First-principles data

We ran r2SCAN meta-GGA on a selenium atom occupying a sulfur lattice site in In1 S1 Ti2 (R3m) (1 in 7) and found that its density of states within about 0.4 eV of the Fermi energy is 0.734 states/eV per atom.
We ran HSE06 hybrid DFT on a neutral rhodium vacancy (site 1 of 2) in Au1 Rh3 Y4 (P4/mmm) (32-atom cell) and found that its density of states within about 0.4 eV of the Fermi energy is 0.476 states/eV per atom.
When B substituting for C in TiCr2AlC2 (P63/mmc) (1 in 16) is calculated with GGA-PBEsol, the density of states within about 0.4 eV of the Fermi energy is 0.687 states/eV per atom, the DOS spin polarization near E_F is 12.47 %, the total spin moment per cell is 9.377 Bohr magnetons and the largest single-site spin moment (m_max) is 0.704 Bohr magnetons.
When a neutral tellurium vacancy (5-fold site) in Pd2 Se3 Sn1 Te3 (Cm) (27-atom cell) is calculated with r2SCAN meta-GGA, the density of states within about 0.4 eV of the Fermi energy is 0.452 states/eV per atom.